Simulation summary

DFT (PBEsol) predicts that Ta8Hg (I4/mmm) has a bulk modulus of 201 GPa.

r2SCAN+rVV10 gives W2Mo4Co3Ru (Amm2, orthorhombic) an energy of formation of 0.1 eV/atom.